DFT results

RPBE run on Ca6CoGaNi15Si3Y4 (100) (P-1) finished: Ead of N using RPBE = -0.88 eV